crystal & space group & case & lab value & functional & remark & surface energy γ [J/m²] \\
\hline
face-centered cubic palladium(110) slab & - & 9.6 Å thin film & Pd (fcc, Fm-3m): mean surface energy = 2.1 J/m² & SevenNet-l3i5 (machine-learned potential) & - & 1.3 \\
wurtzite AlN & P63mc & (10-10) surface, 10.8 Å film & - & TPSS & doubtful: it includes the strain energy of another functional's geometry & 2.3 \\
bcc indium metal(110) slab & - & 7.9 Å thin film & In (I4/mmm): mean surface energy = 0.63 J/m² (generally measured just below melting point) & DFT (LDA) & doubtful: it includes the strain energy of another functional's geometry & 0.4 \\
Nb2AsP & Imm2 & (010) surface, 6.8 Å film & - & DFT-PBE & doubtful: it includes the strain energy of another functional's geometry & 2.4 \\
GaAlN2 & Pmn21 & (100) surface, 9.5 Å film & - & DFT (LDA) & doubtful: it includes the strain energy of another functional's geometry & 2.2 \\
Ta$_{2}$VC$_{3}$(001) slab & Immm & 4.6 Å thin film & - & DFT (LDA) & - & 4.1 \\
Cd$_{3}$S$_{2}$Se(11-20) slab & P3m1 & 8.5 Å thin film & - & PET-MAD-S 1.6 (machine-learned potential) & - & 0.4 \\
ZrTiSi2 & Pmn21 & (010) surface, 20.3 Å film & - & DFT-PBEsol & doubtful: it includes the strain energy of another functional's geometry & 2.7 \\
B33 ZrNi & Cmcm & (001) surface, 6.1 Å film & - & DFT-PBE & - & 1.9 \\
Al3P2As & P3m1 & (11-20) surface, 3.9 Å film & - & RPBE+D3 & doubtful: it includes the strain energy of another functional's geometry & 0.8 \\
zinc metasilicate(001) slab & C2/m & 11.0 Å thin film & - & DFT-PBE & doubtful: it includes the strain energy of another functional's geometry & 0.6 \\
MgZnO2 & Pmc21 & (010) surface, 5.6 Å film & - & MACE-MPA-0+D3(BJ) (machine-learned potential) & - & 1.5 \\
AgNiIn(100) slab & I4mm & 6.3 Å thin film & - & DFT-r2SCAN & - & 1.1 \\
Ga2AlN3 & P3m1 & (11-20) surface, 9.5 Å film & - & SevenNet-l3i5+D3(BJ) (machine-learned potential) & - & 2.3 \\
white tin (elemental tin) & - & (101) slab, 5.7 Å thin film & Sn (I41/amd): mean surface energy = 0.69 J/m² & PET-OMAD-S (machine-learned potential) & - & 0.3 \\
Ru2NiCu & R-3m & (11-20) surface, 7.8 Å film & - & DFT-PBEsol & - & 2.7 \\
tantalum monoarsenide(100) slab & I4$_{1}$md & 3.4 Å thin film & - & DFT-PBE & doubtful: it includes the strain energy of another functional's geometry & 1.6 \\
Mn$_{3}$Ga(0001) slab & P6$_{3}$/mmc & 8.1 Å thin film & - & DFT (LDA) & - & 2.1 \\
Pt$_{2}$GeSi(100) slab & Pmn2$_{1}$ & 7.3 Å thin film & - & PET-OMat-S (machine-learned potential) & - & 1.2 \\
Nb$_{5}$Sb$_{4}$(001) slab & I4/m & 7.1 Å thin film & - & DFT-PBE & - & 1.6 \\
MgZn3S4 & Pmn21 & (100) surface, 7.7 Å film & - & PBE+D3(BJ) & doubtful: it includes the strain energy of another functional's geometry & 0.7 \\
BaMnGe(100) slab & P4/nmm & 3.9 Å thin film & - & SevenNet-l3i5 (machine-learned potential) & - & 0.6 \\
TiCo$_{2}$Al$_{2}$(110) slab & I4mm & 6.0 Å thin film & - & revPBE & doubtful: it includes the strain energy of another functional's geometry & 1.9 \\
rutile-type silicon(IV) oxide(001) slab & - & 5.3 Å thin film & SiO2 (phase not stated): mean surface energy = 0.307 J/m² (silica) & DFT-PBE & doubtful: it includes the strain energy of another functional's geometry & 0.6 \\
Nb$_{3}$NiZn(110) slab & I4mm & 4.7 Å thin film & - & PET-OMat-S (machine-learned potential) & - & 1.7 \\
Ni$_{3}$Al$_{4}$(001) slab & C2/m & 9.1 Å thin film & - & AM05 & doubtful: it includes the strain energy of another functional's geometry & 1.8 \\
hcp metallic silver(11-20) slab & P6$_{3}$/mmc & 8.8 Å thin film & Ag (Fm-3m): mean surface energy = 1.13 J/m² (solid-vapor) & SCC-DFTB (tight binding) & - & 1.2 \\
Ga$_{5}$Sb$_{4}$Bi(11-20) slab & R3m & 4.4 Å thin film & - & SevenNet-l3i5 (machine-learned potential) & - & 0.3 \\
alpha-bismuth sesquioxide(010) slab & P2$_{1}$/c & 16.2 Å thin film & - & MACE-MPA-0 (machine-learned potential) & - & 0.3 \\
PdF2 & Pa-3 & (001) surface, 5.3 Å film & - & PET-OMat-S (machine-learned potential) & doubtful: the cells may differ in a second way, such as a distortion that only some of them made, so their differences needn't come from the stated change & -0.1 \\
Co$_{2}$HfSi$_{2}$(100) slab & I4/mmm & 7.4 Å thin film & - & DFT-PBEsol & - & 2.9 \\
CdZn$_{4}$Te$_{5}$(11-20) slab & R3m & 6.5 Å thin film & - & DFT-PBEsol & - & 0.3 \\